DFT results

Fe5Ni (C2/m) by MEAM (force field) (remark: without LO-TO splitting) → highest Γ-point phonon frequency 274 cm⁻¹